Simulation summary

Compound  System  Theory  Ground-state q_Bader(W) [e]  Bader charge on core-ionised W, counting the hole's positive charge [e]
clean (110) surface of tungsten  surface W atom (bonded to 10 W, and to 2 N of the adsorbate; level with the adsorbate-free surface's top heavy atom; one of 2 alike) beside intact adsorbed N2, surface coverage 0.88 nm⁻²  r2SCAN on r2SCAN+rVV10 geometries  0.33  -0.22